First-principles data

K2CoSe2 (Ibam), magnetic moments reversed on every other (110) plane
functional: PBEsol
electronic density of states near the Fermi level (within about 0.4 eV): 0.628 states/eV per atom
highest spin moment of any atom: 2.123 μB
energy relative to the ferromagnetically initialized state: -6.93 meV per Co atom

BaAl4 (I4/mmm), under an applied pressure of 4 GPa
functional: LDA
electronic density of states near the Fermi level (within about 0.2 eV): 0.263 states/eV per atom

MgZn3O4 (Amm2), uniaxial [100] strain of +2%
functional: PBEsol
average electron effective mass: 0.21 m_0

CuMn2AsSe4 (Cm), under biaxial strain of -2% in the (001) plane
functional: PBEsol
highest spin moment of any atom: 3.854 μB
energy relative to the unstrained structure: 3.303 meV per atom
mean in-plane normal stress in the tension-positive convention: -1.095 GPa

LiCd (Fd-3m), on the lattice of LiAl
functional: PET-OMat-S (machine-learned potential)
remark: without LO-TO splitting
ω_max(Γ): 389 cm^-1

TaSiC2 (P6_3mc)
functional: MACE-MPA-0 (machine-learned potential)
enthalpy of formation: 0.04 eV per atom

ZnSO4 (Pnma), -2% biaxial strain in the (100) plane
functional: PET-MAD-S 1.6 (machine-learned potential)
energy relative to the unstrained structure: 3.204 meV per atom
mean in-plane normal stress in the tension-positive convention: -2.286 GPa

ScGaAlN3 (Imm2)
functional: PET-MAD-S 1.6+D3(BJ) (machine-learned potential)
atomic volume: 9.6 Å^3/atom